{"compound": "K4CuF6", "space_group": "I4/mmm", "method": "HSE06", "formation energy [eV atom⁻¹]": -2.56}
{"compound": "SOCl3", "space_group": "P1", "method": "r²SCAN+D4", "formation energy [eV atom⁻¹]": -0.55}
{"compound": "Li2Ni3Cu3", "space_group": "R32", "method": "r2SCAN", "formation energy [eV atom⁻¹]": 0.06}
{"compound": "cesium chromium tribromide", "space_group": "P4/mbm", "method": "r²SCAN+U+rVV10", "formation energy [eV atom⁻¹]": -1.43}
{"compound": "Ac2VReO6", "space_group": "Fm-3m", "method": "r2SCAN", "formation energy [eV atom⁻¹]": -2.85}
{"compound": "dolomite-type MnSn(BO3)2", "method": "PBE", "formation energy [eV atom⁻¹]": -1.97}
{"compound": "ZnFeOCl3", "space_group": "P-4m2", "method": "r²SCAN+U+rVV10", "formation energy [eV atom⁻¹]": -1.34}
{"compound": "Cs3Fe2O5", "space_group": "C2", "method": "r²SCAN+U", "formation energy [eV atom⁻¹]": -1.59}
{"compound": "LuAsO3", "space_group": "R3c", "method": "HSE06", "formation energy [eV atom⁻¹]": -2.28}
{"compound": "lead bismuth oxyiodide", "space_group": "C2/m", "method": "r²SCAN+rVV10", "formation energy [eV atom⁻¹]": -1.24}
{"compound": "FeV2S6", "space_group": "P-31m", "system": "spin-restricted", "method": "r2SCAN", "formation energy [eV atom⁻¹]": -0.72}
{"compound": "Y3Rh2As2", "space_group": "R-3m", "method": "PBE", "formation energy [eV atom⁻¹]": -1.06}